Computed values

rutile GeO2 (space group P42/mnm), Nb on Ge's site, charge +1, atom: O with 2 Ge at 1.89 Å and 1 Nb at 1.97 Å, 2.0 Å from the defect / r2SCAN ΔSCF (remark: such values missed their lab check) / change in oxygen 1s binding energy from its perfect-crystal value: 0.44 eV / initial-state contribution to the O 1s core-level shift relative to the perfect crystal: 0.61 eV / ΔE$_B$(O 1s) due to final-state effects (vs. the pristine host): -0.17 eV
atomic I adsorbed on Si-terminated tetragonal MoSi2(112) precovered with 19.4 Mo per nm², 1.24 nm² cell / r2SCAN+rVV10//rev-vdW-DF2 (remark: the same calculation in rev-vdW-DF2 missed its lab check on clean surfaces; the surface itself rearranges; the layer rearranges into a lower form than its reference) / adsorption energy (negative values indicate binding): -4.46 eV / adsorption energy difference from the bare surface (positive if weaker): -1.67 eV
amorphous Al2O3 on amorphous SiO2, Si atom (bonded to 3 O at 1.62 to 1.63 Å and 1 Si at 2.31 Å; 1.5 Å from the defect's centre; 1.0 Å into the amorphous SiO2 from the interface) at an O vacancy (charge 0; 1.7 Å into the amorphous SiO2 from the interface) in a stack / r2SCAN ΔSCF on HSE06 geometries (remark: atoms' shifts narrowly missed their lab check; one small model of the interface; the frozen core made Si's shifts 12% too large in test molecules) / Si 2p core-level shift relative to the same atom in the defect-free structure: -0.70 eV
reaction Co(tmeda)Cl* → CoCl* + tmeda* on Si-terminated CoSi2(111), tmeda: tetramethylethylenediamine / optB88-vdW//rev-vdW-DF2 (remark: the same calculation in rev-vdW-DF2 missed its lab check; only an estimate, as no saddle converged) / activation barrier relative to the adsorbed reactant: 0.22 eV
the product complex of the gas-phase reaction Hf(N(CH3)2)3Cp + SiH3OH → Hf(N(CH3)2)2(OSiH3)Cp + HN(CH3)2, singlet; second reactant: a molecular model of a lone silanol, in its smallest model; surface modeled: silica / r2SCAN-D4//ωB97X-D3(BJ) (remark: not checked against measurements) / enthalpy relative to the separated reactants at 298 K: -133.9 kJ/mol
native copper oxide modeled as Cu$_2$O(100) with 5.6 bridging OH nm⁻², reaction O-H* + RuCpEt(CO)2 → O-RuEt(CO)2* + CpH (RuCpEt(CO)2 = dicarbonyl(cyclopentadienyl)(ethyl)ruthenium), simulation cell cross-section 1.43 nm² / rev-vdW-DF2//r2SCAN+rVV10 (remark: not checked against measurements) / final-state energy with products adsorbed, relative to reactants at infinite separation: 0.61 eV / reaction energy from the separated reactants to the separated products: 0.89 eV / ΔE$_r$ for non-interacting reactants going to non-interacting products, with the surface annealed: 0.54 eV / desorption energy E$_{des}$ of the gas-phase product: 0.28 eV
reaction IrO(cod)* → IrO* + cod* on Ir(111), cod: 1,5-cyclooctadiene / rev-vdW-DF2 (remark: this method missed its lab check) / activation barrier relative to the adsorbed reactant: 1.92 eV
the aqueous cleavage of the Si-N bond of Si(NH2)2F-NHSiH3 (a cluster model of silicon nitride) by HF with HCl, 3 further explicit waters, etchant at 1 mol/L, its parts already together, associative path / B3LYP-D4/C-PCM (remark: this method missed its lab check; probably overstates the barrier, as another protonated group would leave first; ωB97M-V's Si-N barriers are far below those from measured etch rates) / rise in G at 25 °C evaluated between the same two points as the ωB97M-V barrier: 31.3 kJ/mol
amorphous In-Ga-Zn-O (In:Ga:Zn = 4:1:1), O atom (neighbours Ga at 1.82 Å (which has 4 O), Zn at 1.85 Å (4 O), In at 2.22 Å (4 O); 3.37 Å from the defect) at an O vacancy (charge 0; the missing O was bonded to 3 In and 1 Ga; nearest metals Ga at 1.5 Å, In at 1.8 Å, In at 2.3 Å, In at 2.8 Å and In at 3.8 Å), smeared by 1 eV, energy axis anchored to the peak position measured for ZnO / LAK with a full core hole on r2SCAN geometries (remark: such values missed their lab check; a learned potential made the glass) / X-ray absorption onset E$_{onset}$ at the O K edge (0.25 Mb criterion): 531.77 eV / centre of gravity of the oxygen K-edge X-ray absorption spectrum over 528–548 eV: 538.78 eV / photon energy of the 1st of 5 absorption maxima at the oxygen K edge: 533.0 eV / energy of the 2nd of 5 peaks in the O K-edge XANES: 534.9 eV / photon energy at the 3rd of 5 O K-edge absorption maxima: 536.6 eV / O K-edge XAS peak position (4th of 5 peaks): 538.8 eV
+2 charged peroxide defect (self-trapped holes) in amorphous indium gallium zinc oxide (In:Ga:Zn = 10:1:1), Fermi level at the conduction band minimum, against the perfect film / HSE06 (remark: a learned potential made the glass; not checked against measurements, and a related check on crystals missed) / standard deviation over sites at the top of the valence band of the formation energy (charge +2): 0.26 eV
gas-phase reaction SiH3OCH(CH2N(CH3)2)(CH3) → Hdmap + SiH2, Hdmap: 1-dimethylamino-2-propanol / ωB97M(2)//PBE0-D3(BJ) (remark: the same calculation in ωB97M-V missed its lab check on main-group barriers; the saddle lies below the separated products) / ΔH‡(298 K), single step: 260.3 kJ/mol
amorphous In-Ga-Zn-O (In:Ga:Zn = 2:1:1), In atom (neighbours O at 2.05, 2.06, 2.25 and 2.47 Å; H at 1.79 Å; nearest metal In at 3.05 Å; 1.79 Å from the defect) at an O vacancy holding two H (charge 0; as two H on metals; the missing O was bonded to 4 In; nearest metals In at 1.9 Å, In at 2.4 Å, In at 2.6 Å, In at 3.5 Å and In at 3.6 Å) / LAK on r2SCAN geometries (remark: such values missed their lab check, which had only other elements; a learned potential made the glass; includes a lasting rearrangement of the glass) / QCC C_Q for In-115: -316 MHz / electric-field-gradient (EFG) asymmetry η: 0.87
bare (111)-oriented copper surface, C atom (in C3H11AlN; bonded to 3 H and N; one of 3 alike) of reacted AlH3(NMe3) (split into C3H11AlN (on Cu) and H (on Cu)), at a coverage of 1.14/nm² / r2SCAN on r2SCAN+rVV10 geometries (remark: other products may be lower; the hole is probably overscreened in this small cell) / Bader charge of C with the core hole (hole charge included): -0.82 e / ΔN$_{Bader}$ of the adsorbate (core-hole state minus ground state, overestimates charge transfer): 0.60
Sn(NMe2)4 adsorbed on amorphous Si3N4 with 4.3 NH2 and 4.3 NH per nm², molecular adsorption, coverage 0.86 nm⁻² / RPBE-D3//r2SCAN+rVV10 (remark: not checked against measurements; partly dissociated, with a bond stretched by over 18%; one small patch, and a learned potential made the glass; the surface is metastable, as it has a lower form; a bond of the surface opens) / E$_{ads}$ (negative for stable adsorption): -1.71 eV
Ta (space group Im$\bar{3}$m), unsupported 1.82-nm-thick nanosheet with (100) faces, made, 11-atomic-layer-thick film / r2SCAN (remark: this method missed its lab check on elements' work functions) / work function: 3.77 eV
CH$_3$CH$_2$OH···Si(OCH$_3$)(OSiH$_3$)$_3$ reactant complex on the gas-phase pathway to CH$_3$OH + Si(OSiH$_3$)$_3$(OCH$_2$CH$_3$), singlet; second reactant: a molecular model of a methoxy group; surface modeled: silica / PW6B95-D3(BJ)//ωB97X-D3(BJ) (remark: not checked against measurements) / enthalpy relative to the separated reactants at 298 K: -32.8 kJ/mol